Simulation summary

Within r2SCAN+rVV10, monoclinic C7H6ClFO3S [P21/c, #14] is found to have a Vzz at the S nucleus of 8.76 ×10²¹ V/m², an electric field gradient asymmetry η at the sulfur nucleus of 0.18, a modulus of the sulfur nuclear quadrupole coupling e²Qq/h of 14.7 MHz, a maximum sulfur nuclear quadrupole resonance (NQR) frequency of 7.39 MHz, a Vzz at the Cl nucleus of 36.5 ×10²¹ V/m² and an electric field gradient asymmetry η at the chlorine nucleus of 0.15.
tetragonal ScHfAl [I4mm, #107] was studied in r²SCAN, where its interband contribution to ε2 at 3 eV equals 14 and its interband contribution to ε2 at 5 eV equals 7.7.
Within r2SCAN+rVV10, orthorhombic CsTlAg2I4 [I222, #23] is found to have an energy above the convex hull of 75 meV per atom, an E_coh of 2.61 eV/atom, a D_calc of 5.46 g/cm^3 and a ΔEf with SOC of -0.671 eV/atom.
Within r²SCAN, tetragonal V3Pd12Al [P4/mmm, #123] is found to have an average volume of vanadium atoms by Bader partitioning of 10.2 Å^3, an average volume of palladium atoms by Bader partitioning of 16.3 Å^3 and an average volume of aluminum atoms by Bader partitioning of 7.6 Å^3.
Within r²SCAN, orthorhombic Sc2NiIn2Sn4 [Cmmm, #65] is found to have a resistivity × MFP, worst axis of 30.4 ×10⁻¹⁶ Ω m².
monoclinic NaAg2HfF8 [P2/m, #10] was studied in r2SCAN+rVV10, where its average volume per atom equals 15 Å³ per atom.
orthorhombic Er3Ir3Ga8 [Immm, #71] was studied in r²SCAN, where its resistivity × MFP, worst axis equals 34.7 ×10⁻¹⁶ Ω m².
Within r²SCAN, tetragonal TiTa2Nb5 [I4/mmm, #139] is found to have a titanium 3d occupation number per atom of 2.8, a normalized first moment of the occupied Ti 3d projected density of states about EF of -1.20 eV, a tantalum 5d occupation number per atom of 4.0, a normalized first moment of the occupied Ta 5d projected density of states about EF of -1.71 eV, a niobium 4d occupation number per atom of 4.3 and a normalized first moment of the occupied Nb 4d projected density of states about EF of -1.64 eV.
Within r²SCAN, tetragonal TaFe2Pd9 [P4/mmm, #123] is found to have a N(EF) with SOC of 0.26 per eV per atom.
Within r²SCAN, Ag5Ga4 [I4/mmm] is found to have a resistivity × MFP, worst axis of 10.8 ×10⁻¹⁶ Ω m².
tetragonal BaScBi [I4/mmm, #139] was studied in r2SCAN+rVV10, where its calculated Eg (with SOC) equals 0.00 eV.
Within r²SCAN, tetragonal MnPd14Sn [P4/mmm, #123] is found to have a resistivity × MFP, worst axis of 11.7 ×10⁻¹⁶ Ω m² and a current spin polarization of 5 %.